Computed values

| compound | symmetry | method | result |
|---|---|---|---|
| Y₂PdPt₃Si₄ | No. 115 | DFT-r2SCAN | minimum platinum–silicon bond distance d_min 2.39 Å; minimum palladium–silicon bond distance d_min 2.46 Å; minimum yttrium–silicon bond distance d_min 3.17 Å |
| H₅IO₆ | No. 14 | r²SCAN+rVV10 | minimum hydrogen–oxygen bond distance d_min 0.99 Å; minimum iodine–oxygen bond distance d_min 1.80 Å |
| SrNi₂Ir | No. 59 | DFT-r2SCAN | minimum nickel–iridium bond distance d_min 2.38 Å; minimum strontium–nickel bond distance d_min 2.93 Å |
| LiTaSeS | P63mc | DFT-r2SCAN | minimum tantalum–sulfur bond distance d_min 2.51 Å; minimum lithium–sulfur bond distance d_min 2.54 Å; minimum tantalum–selenium bond distance d_min 2.60 Å |
| Mn₃Ni₁₂Sb | No. 123 | DFT-r2SCAN | minimum manganese–nickel bond distance d_min 2.49 Å; NN Ni–Ni separation 2.49 Å; minimum nickel–antimony bond distance d_min 2.55 Å |
| CaGaBi₂ | No. 123 | r²SCAN+rVV10 | minimum calcium–bismuth bond distance d_min 3.36 Å; minimum gallium–bismuth bond distance d_min 3.36 Å |
| LaV₆Sn₆ | No. 191 | DFT-r2SCAN | minimum vanadium–tin bond distance d_min 2.83 Å; NN Sn–Sn separation 2.94 Å; minimum lanthanum–tin bond distance d_min 3.17 Å |
| BiCd₂FeO₆ | No. 14 | r²SCAN+U | minimum iron–oxygen bond distance d_min 2.00 Å; minimum bismuth–oxygen bond distance d_min 2.10 Å; minimum cadmium–oxygen bond distance d_min 2.25 Å |